crystal	symmetry	case	theory	remark	DOS near EF (about ±0.2 eV) [states/eV per atom]
YCuIn	P-62m	-	HISS	doubtful	0.330
LaYSbO2	I4mm	(100) surface, 3.9 Å film	HSE12	-	0.334
Sc3IrGa2Al3	P-62m	-	HSE06 hybrid DFT	-	0.274
HfZrTi2N4	P4mm	(110) surface, 8.8 Å film	MS-B86bl	-	0.438